PbV3O7 (P21/m, monoclinic) by PBE+U => net magnetic moment μ 0.27 μB per atom
RuCo5 (Amm2, orthorhombic) by WC => net magnetic moment μ 1.11 μB per atom
Cs2CrMnF10 (Pmc21) by r2SCAN => net magnetic moment μ 0.00 μB per atom
MnCo (P-6m2, hexagonal), constrained to the TiCo lattice by LDA => net magnetic moment μ 1.80 μB per atom
NiHfO3 (R3c) by r2SCAN => net magnetic moment μ 0.00 μB per atom
YGdCuO4 (Cmcm, orthorhombic), constrained to the LaGdCuO4 lattice by PBEsol => net magnetic moment μ 1.00 μB per atom
Mn2V2GeSi (P4mm) by PBEsol (remark: not the ground state) => net magnetic moment μ 0.49 μB per atom
Cs2NiP2O7 (Cc, monoclinic) by PBE+U => net magnetic moment μ 0.17 μB per atom
nickel orthotellurate (R3, rhombohedral) by HSEsol (remark: not the ground state) => net magnetic moment μ 0.60 μB per atom
Fe7Co4Ni3 (P4/mmm, tetragonal), uniaxially strained by -2% along [001] by PBE => net magnetic moment μ 2.01 μB per atom
SrCaCo2O5 (Pmmm), -2.4% biaxial strain in the (001) plane by PBEsol => net magnetic moment μ 0.55 μB per atom
Hf2WTiO8 (Pm) by PBEsol => net magnetic moment μ 0.06 μB per atom